First-principles data

compound	symmetry	method	result
Ba2AgSbO6	I4/m	vdW-DF-cx	electron band mass 2.34 m0
Pb7Se3Te4	Cm	PBEsol	lattice constant a 7.704 angstrom; b 4.453 angstrom; lattice parameter c 25.57 angstrom